Simulation summary

GFN1-xTB (tight binding) predicts that tetragonal Ga4BAs5 (space group No. 119) (+2% uniaxial strain along [100]) (remark: without LO-TO splitting) has a highest Γ-point phonon frequency of 509 1/cm. DFT-r2SCAN predicts that monoclinic AlGaB2N4 (space group No. 8) (remark: without LO-TO splitting) has a highest Γ-point phonon frequency of 963 1/cm.